First-principles data

Crystal; Space group; System; Method; Remark; Electron effective mass [m_e]
rhombohedral LiNaNbO₆Ta; R3; -; optB88-vdW; -; 1.18
rhombohedral HfNiO₃; R3̄; -; LDA+U; doubtful; 1.89
cubic Cs₂F₆Si; Fm3̄m; -; DFT-LDA; -; 0.56
Sc3Ga2N5; C2/m; -; GGA-PBEsol; -; 0.46
trigonal Ga₂SeTe; P3m1; -; PBE+D3(BJ); -; 0.09
monoclinic F₆SnZr; P2/c; 2D form, 2 monolayers; rev-vdW-DF2; -; 0.91
GaAl5Sb5As; Pm; -; GGA-PBE; -; 0.08
rhombohedral AlIn₃O₆; R3; -; GGA-PBE; -; 0.21
rhombohedral Bi2Se3; R-3m; sheet, 3 layers; GLLB-SC; -; 0.13
trigonal Hf₃S₅Se; P31m; -; MS2; -; 0.55
monoclinic BiCl₄Na; C2/m; -; DFT-LDA; doubtful; 0.82
HfSn3Si2Ge2O16; Pmm2; -; GGA-PBE; -; 0.25